DFT results

Task: estimate the Stillinger-Weber (force field) result for Zn4TeSe3 (R3m).
Answer: frequency of the lowest Γ-point optical mode (negative values denote imaginary frequencies) 48.75 cm⁻¹

Task: estimate the GW (G₀W₀@PBE) result for GaBP2 (P-4m2) (pressurized to 5 GPa).
Answer: calculated band gap E_g 0.97 eV

Q: What does revTPSS give for HoAs (Fm-3m) (+1.5% biaxial strain in the (110) plane) (remark: not the ground state)?
A: The total magnetic moment per atom is 1.97 μB per atom.

Q: What does PBEsol give for Cu3Ni (P4/mmm)?
A: The ρ is 9.322 g/cc, the avg. NN distance r_NN is 2.486 Å, the a-axis lattice constant is 2.506 Å, the length of lattice vector c is 7.071 Å and the mean bond length between the Ni site and its 12 nearest neighbours is 2.488 Å.

Task: estimate the SevenNet-0 (machine-learned potential) result for TiCaO2F2 (R3m) (remark: without LO-TO splitting).
Answer: highest-frequency Γ mode without LO–TO splitting 719 cm⁻¹

Q: What does LDA give for HfSiC2 (P3m1)?
A: The calculated E_g (direct) is 0.870 eV.

Q: What does PBEsol give for OsHfSi (P-62m) (-2.4% uniaxial deformation along [11-20]) (remark: doubtful: the average over energy may be far from the value at the Fermi level itself, and can even change the other way)?
A: The D(E) averaged from about 0.2 eV below to about 0.2 eV above E_F is 0.423 states/eV per atom.

Task: estimate the GFN1-xTB (tight binding) result for rutile TiO2 (P4_2/mnm) (-2% (001) biaxial strain).
Answer: frequency of the lowest Γ-point optical mode (negative values denote imaginary frequencies) -184.6 cm⁻¹

Task: estimate the HSEsol result for TiCaO3 (P4mm).
Answer: calculated E_g (direct) 4.545 eV
Measurements on TiCaO3 (orthorhombic perovskite, Pnma) find a smallest direct gap of 3.5 eV (Gamma-Gamma, approximate).

Task: estimate the LDA result for WMoSTe3 (P3m1) (+2% uniaxial strain along [11-20]) (remark: doubtful: the gap is so narrow that the bands may be inverted).
Answer: CBM effective mass 0.57 m0

Q: What does PBE give for alpha-MnTe (ferromagnetic (10-10) planes stacked antiferromagnetically)?
A: The ρ is 6.372 g/cc and the avg. NN distance r_NN is 2.869 Å.
In the lab, MnTe (hexagonal, P63/mmc) shows a density of 6 g/cm³ (298 K).

Q: What does MACE-MPA-0 (machine-learned potential) give for Ga3Sb2As (Imm2)?
A: The mean atomic volume is 27.7 A^3/atom.

Q: What does HSE06 give for In2Ga3AlAs6 (Cm) (+1.5% biaxial strain in the (001) plane, other dimensions held)?
A: The calculated band gap E_g is 0.79 eV.

Task: estimate the PBE result for LaI3 (P63/m).
Answer: mean atomic volume 41.4 A^3/atom

Task: estimate the HSE06@PBE result for calcite CaCO3 (R-3c).
Answer: calculated E_g (direct) 7.397 eV

Task: estimate the PBE result for Co2FeWP2 (Pmc2_1) (-1.5% (001) biaxial strain).
Answer: total magnetic moment per atom 0.45 μB per atom

Q: What does PBEsol give for Zr2Nb3C2N3 (Cm) (+3% uniaxial strain along [100])?
A: The N(E_F) is 0.363 states/eV per atom, the energy difference ΔE with respect to the unstrained lattice is 11.59 meV per atom and the axial stress under uniaxial loading (tensile positive) is 10.62 GPa.

Q: What does PBE give for W2ZnMgO8 (P2)?
A: The calculated band gap E_g is 3.06 eV.

Q: What does HSE06@PBE give for InGa2Al3N6 (Cm)?
A: The calculated band gap E_g is 3.24 eV.

Q: What does PBE give for Co4CrLa (Immm)?
A: The total magnetic moment per atom is 1.16 μB per atom.

Task: estimate the PET-MAD-S 1.6+D3(BJ) (machine-learned potential) result for Sn2ZrHfSe8 (C2) (-3% (010) biaxial strain).
Answer: energy difference ΔE with respect to the unstrained lattice 2.023 meV per atom and average of the two in-plane principal stresses (tension taken as positive) -0.370 GPa

Q: What does PBEsol give for TiVSi4 (Amm2) (+2.4% biaxial strain in the (010) plane) (remark: doubtful)?
A: The energy difference ΔE with respect to the unstrained lattice is 12.07 meV per atom.

Q: What does PBE give for GeSiO4 (Cc) (under biaxial strain of -2.4% in the (001) plane, other dimensions fixed)?
A: The avg. NN distance r_NN is 1.649 Å, the minimum distance from Si to its nearest neighbors is 1.622 Å and the longest Si–neighbour distance in the first coordination sphere is 1.639 Å.

Task: estimate the PBE result for SnCd5 (R32).
Answer: mean atomic volume 24.2 A^3/atom

Q: What does r2SCAN give for ZrHf4N5 (I4/m) (under biaxial strain of +1.6% in the (001) plane, other dimensions fixed)?
A: The D(E) averaged from about 0.2 eV below to about 0.2 eV above E_F is 0.311 states/eV per atom, the energy difference ΔE with respect to the unstrained lattice is 12.30 meV per atom and the average of the two in-plane principal stresses (tension taken as positive) is 10.52 GPa.

Task: estimate the PBE+U result for Fe4As2O9 (P2_1/c).
Answer: mean atomic volume 13.4 A^3/atom

Q: What does PBE give for W3Mo5N8 (P3m1) (+1% biaxial strain in the (0001) plane) (remark: doubtful: the average over energy may be far from the value at the Fermi level itself, and can even change the other way)?
A: The D(E) averaged from about 0.4 eV below to about 0.4 eV above E_F is 0.394 states/eV per atom.

Task: estimate the GFN1-xTB (tight binding) result for TaMo3S6Se2 (Pm).
Answer: mean atomic volume 17.8 A^3/atom

Task: estimate the PBE+D3 result for wurtzite-derived ZnSiN2 (-2% uniaxial deformation along [001]).
Answer: CBM effective mass 0.34 m0

Task: estimate the WC result for Zn3Hf (Pm-3m).
Answer: D(E) averaged from about 0.2 eV below to about 0.2 eV above E_F 0.603 states/eV per atom and mean Fermi speed 4.751 10⁵ m/s

Task: estimate the r2SCAN result for Pd2Se3S (Pc) (pressurized to 2 GPa).
Answer: D(E) averaged from about 0.4 eV below to about 0.4 eV above E_F 0.541 states/eV per atom

Q: What does PET-MAD-S 1.6 (machine-learned potential) give for Al2ScBAs4 (P3m1)?
A: The frequency of the lowest Γ-point optical mode (negative values denote imaginary frequencies) is 11.07 cm⁻¹.